ordered W$_{0.25}$Mo$_{0.75}$S$_{2}$ (space group Imm2, orthorhombic) by LDA → volume per atom 16.9 A^3/atom